Calculated properties

HSE06 gives the H_i–F_O complex in monoclinic HfO2 (O site surrounded by 3 Hf atoms averaging 2.08 Å away, m_tot(q = 0) = 0 μB, m_tot(q = -1) = 1 μB) (remark: one charge is never the lowest (negative U); from an extrapolated curve; such barriers missed their lab check, and real ones can be far lower) a ΔEb for electron capture, q = 0 (classical, from potential energy curves along the configuration coordinate) of 0.18 eV and a Marcus electron-capture barrier, q = 0 of 0.19 eV.
ωB97M(2) with measured sublimation enthalpies and rev-vdW-DF2's formation energy of the solid predicts that the reaction WOCl4(g) + 5/3 Si3H8(g) → WSi2(s) + 2 SiCl2(g) + SiO(g) + 20/3 H2(g) (remark: the same calculation in ωB97M-V missed its lab check) has a ΔrH(298 K) of 0.25 eV.
HSE06 on r2SCAN+rVV10 geometries gives 6.25 cat% La-doped polar orthorhombic ZrO2 (Pca21) with charge-compensating vacancies on 1.56% of the oxygen sites and dopants sequentially filling neighboring cation layers perpendicular to the c axis (zero stress, Zr30La2O63 supercell, lowest-energy unconstrained polarization switching path found for 32 formula units) a calculated energy band gap (at the transition state) of 5.17 eV.
RPBE//rev-vdW-DF2 gives CH3CH2CH2 adsorbed at the (011) face of IrSi with Si termination (axis convention b < a < c) (remark: the same calculation in rev-vdW-DF2 missed its lab check) a formation energy referenced to gas-phase CH4 and H2 of 1.83 eV.